{"compound": "KZrSnF7", "space_group": "Pmna", "method": "r2SCAN", "wavenumber of the most intense infrared band [1/cm]": 413, "band strength A of the most intense IR absorption [km/mol]": 849, "ΣI_IR [km/mol]": 3639, "max. polar LO freq. [1/cm]": 561}
{"compound": "K2BaCr2O8", "space_group": "R-3m", "method": "r2SCAN", "wavenumber of the most intense infrared band [1/cm]": 915, "band strength A of the most intense IR absorption [km/mol]": 3272, "ΣI_IR [km/mol]": 5393, "max. polar LO freq. [1/cm]": 986}
{"compound": "spinel ZnSc2O4", "method": "r2SCAN", "wavenumber of the most intense infrared band [1/cm]": 333, "band strength A of the most intense IR absorption [km/mol]": 4965, "ΣI_IR [km/mol]": 6363, "max. polar LO freq. [1/cm]": 674}
{"compound": "RbTbS2", "space_group": "R-3m", "method": "r2SCAN+rVV10 and r2SCAN", "wavenumber of the most intense infrared band [1/cm]": 177, "band strength A of the most intense IR absorption [km/mol]": 1117, "ΣI_IR [km/mol]": 1394, "max. polar LO freq. [1/cm]": 295}